Compound; Space group; System; Method; Remark; Result
ordered Hf0.5Zr0.5O2; Pc; complex formed by aluminum on the zirconium site and aluminum on the zirconium site, polar orthorhombic phase, Hf and Zr in alternate (001) planes, charge -1, spin 1/2, about C1 symmetry, nucleus: O with 1 Al at 2.04 Å, 1 Zr at 2.04 Å, 1 Hf at 2.14 Å and 1 O at 2.24 Å, 2.24 Å from the atom with the most spin; PBEsol on HSE06 geometries; this charge is never the stable one; "isotropic ¹⁷O hyperfine coupling a -46.9 MHz; axial ¹⁷O hyperfine coupling b (A∥ = a + 2b) -40.5 MHz; quadrupole coupling eQVzz/h of ¹⁷O -3.25 MHz; net spin on the atom (in its Voronoi cell) 0.257 electrons"
MgO; Fm-3m; Hf on Mg's site, charge 0, spin 1, about C2h symmetry, nucleus: O with 5 Mg at 2.04 to 2.13 Å and 1 Hf at 2.19 Å, 2.19 Å from the atom with the most spin, mean of 2 alike; PBEsol on HSE06 geometries; "another electronic state than HSE06's; not a gapped ground state in this method"; "isotropic ¹⁷O hyperfine coupling a -17.4 MHz; axial ¹⁷O hyperfine coupling b (A∥ = a + 2b) -3.67 MHz; quadrupole coupling eQVzz/h of ¹⁷O -0.91 MHz; net spin on the atom (in its Voronoi cell) 0.080 electrons"
monoclinic HfO2; P21/c; Bi on Hf's site, charge 0, spin 1/2, about C1 symmetry, nucleus: O with 3 Hf at 2.11 to 2.24 Å and 1 Bi at 2.33 Å, 2.33 Å from the atom with the most spin; PBEsol on HSE06 geometries; this charge is never the stable one; "isotropic ¹⁷O hyperfine coupling a -22.9 MHz; axial ¹⁷O hyperfine coupling b (A∥ = a + 2b) -9.65 MHz; quadrupole coupling eQVzz/h of ¹⁷O -1.93 MHz; net spin on the atom (in its Voronoi cell) 0.065 electrons"
alpha-Al2O3; R-3c; La on Al's site next to Mg on Al's site, charge 0, spin 1/2, about C1 symmetry, nucleus: O with 4 Al at 1.85 to 1.98 Å, 2.58 Å from the atom with the most spin; DD-PBE0 on HSE06 geometries; -; "isotropic ¹⁷O hyperfine coupling a -2.84 MHz; axial ¹⁷O hyperfine coupling b (A∥ = a + 2b) -3.45 MHz; quadrupole coupling eQVzz/h of ¹⁷O 2.39 MHz; net spin on the atom (in its Voronoi cell) 0.017 electrons"
baddeleyite (ZrO2); -; complex formed by interstitial oxygen and tantalum on the zirconium site, charge 0, spin 1/2, about C1 symmetry, nucleus: O with 3 Zr at 2.04 to 2.18 Å, 2.56 Å from the atom with the most spin; PBEsol on HSE06 geometries; this charge is never the stable one; "isotropic ¹⁷O hyperfine coupling a -5.79 MHz; axial ¹⁷O hyperfine coupling b (A∥ = a + 2b) -6.31 MHz; quadrupole coupling eQVzz/h of ¹⁷O -0.67 MHz; net spin on the atom (in its Voronoi cell) 0.039 electrons"
α-quartz SiO2; -; complex formed by hafnium on the silicon site and fluorine on the oxygen site, charge 0, spin 1/2, about C1 symmetry, nucleus: O with 2 Si at 1.62 Å, 1.62 Å from the atom with the most spin, the higher in isotropic coupling's size of 2 such; PBEsol on HSE06 geometries; this charge is never the stable one; "isotropic ¹⁷O hyperfine coupling a -64.2 MHz; axial ¹⁷O hyperfine coupling b (A∥ = a + 2b) -16.7 MHz; quadrupole coupling eQVzz/h of ¹⁷O -4.54 MHz; net spin on the atom (in its Voronoi cell) 0.109 electrons"
ZnO; -; molybdenum on the zinc site, charge +2, spin 1, about C3v symmetry, nucleus: O with 3 Zn at 1.97 Å and 1 Mo at 2.19 Å, 2.19 Å from the atom with the most spin; HSE; -; "isotropic ¹⁷O hyperfine coupling a 1.77 MHz; axial ¹⁷O hyperfine coupling b (A∥ = a + 2b) 1.39 MHz; quadrupole coupling eQVzz/h of ¹⁷O 0.26 MHz; field-gradient asymmetry η 0.00; net spin on the atom (in its Voronoi cell) 0.034 electrons; net s spin on the atom (in its PAW sphere) -0.001 electrons"
monoclinic Ga2O3; -; lead on the gallium site, charge 0, spin 1/2, on the Ga site with 6 O at a mean 2.00 Å, about Cs symmetry, nucleus: O with 3 Ga at 1.86 to 2.07 Å and 1 Pb at 2.34 Å, 2.34 Å from the atom with the most spin, mean of 2 alike; r2SCAN on HSE06 geometries; "this charge is never the stable one; in a test radical the isotropic part was over 25% off the all-electron value"; "isotropic ¹⁷O hyperfine coupling a -53.3 MHz; axial ¹⁷O hyperfine coupling b (A∥ = a + 2b) -11.2 MHz"
A-La2O3; -; complex formed by germanium on the lanthanum site and germanium on the lanthanum site, charge -1, spin 1/2, about C1 symmetry, nucleus: O with 1 Ge at 1.82 Å and 3 La at 2.55 to 2.63 Å, 1.82 Å from the atom with the most spin; r2SCAN on HSE06 geometries; "this charge is never the stable one; in a test radical the isotropic part was over 25% off the all-electron value"; "isotropic ¹⁷O hyperfine coupling a -48.3 MHz; axial ¹⁷O hyperfine coupling b (A∥ = a + 2b) -15.5 MHz"
rutile TiO2; P4_2/mnm; manganese on the titanium site, charge +1, spin 2, about C1 symmetry, nucleus: O with 3 Ti at 1.94 to 1.99 Å, 4.13 Å from the atom with the most spin, mean of 4 alike; DD-PBE0 on HSE06 geometries; a lower, rearranged state exists; "isotropic ¹⁷O hyperfine coupling a -1.01 MHz; axial ¹⁷O hyperfine coupling b (A∥ = a + 2b) -1.29 MHz; quadrupole coupling eQVzz/h of ¹⁷O 1.47 MHz; net spin on the atom (in its Voronoi cell) 0.027 electrons"
cubic Y2O3; -; complex formed by hydrogen at an interstitial site and germanium on the yttrium site, charge +1, spin 1/2, on the Y site with 6 O at a mean 2.28 Å, about C1 symmetry, nucleus: O with 1 Ge at 1.82 Å and 3 Y at 2.32 to 2.47 Å, 1.82 Å from the atom with the most spin; r2SCAN on HSE06 geometries; "this charge is never the stable one; in a test radical the isotropic part was over 25% off the all-electron value"; "isotropic ¹⁷O hyperfine coupling a -43.7 MHz; axial ¹⁷O hyperfine coupling b (A∥ = a + 2b) -14.3 MHz"
rutile SnO2; P4_2/mnm; gold on the tin site, charge 0, spin 1/2, about C2h symmetry, nucleus: O with 1 Au at 2.03 Å and 2 Sn at 2.07 to 2.10 Å, 2.03 Å from the atom with the most spin, mean of 2 alike; r2SCAN on HSE06 geometries; in a test radical the isotropic part was over 25% off the all-electron value; "isotropic ¹⁷O hyperfine coupling a -18.4 MHz; axial ¹⁷O hyperfine coupling b (A∥ = a + 2b) -5.31 MHz"
zircon-type HfSiO4; -; complex formed by hydrogen at an interstitial site and lanthanum on the hafnium site, charge -1, spin 1/2, about C1 symmetry, nucleus: O with 1 Si at 1.64 Å and 2 Hf at 2.12 to 2.20 Å, 2.14 Å from the atom with the most spin; DD-PBE0 on HSE06 geometries; this charge is never the stable one; "isotropic ¹⁷O hyperfine coupling a -26.5 MHz; axial ¹⁷O hyperfine coupling b (A∥ = a + 2b) -8.18 MHz; quadrupole coupling eQVzz/h of ¹⁷O 2.83 MHz; net spin on the atom (in its Voronoi cell) 0.044 electrons"
rutile GeO2; P4_2/mnm; technetium on the germanium site, charge +1, spin 1, about C2h symmetry, nucleus: O with 1 Tc at 1.91 Å and 2 Ge at 1.91 Å, 1.91 Å from the atom with the most spin, mean of 2 alike; PBEsol on HSE06 geometries; the ground state is unsure; "isotropic ¹⁷O hyperfine coupling a 2.75 MHz; axial ¹⁷O hyperfine coupling b (A∥ = a + 2b) 2.11 MHz; quadrupole coupling eQVzz/h of ¹⁷O 4.13 MHz; net spin on the atom (in its Voronoi cell) 0.013 electrons"
bixbyite In2O3; -; complex formed by zinc on the indium site and titanium on the indium site, charge +1, spin 1/2, on the In site with 6 O at a mean 2.19 Å and the In site with 6 O at a mean 2.19 Å, about C1 symmetry, nucleus: O with 3 In at 2.16 to 2.26 Å, with the most spin; r2SCAN on HSE06 geometries; "a lower, rearranged state exists; in a test radical the isotropic part was over 25% off the all-electron value"; "isotropic ¹⁷O hyperfine coupling a -87.0 MHz; axial ¹⁷O hyperfine coupling b (A∥ = a + 2b) -107 MHz"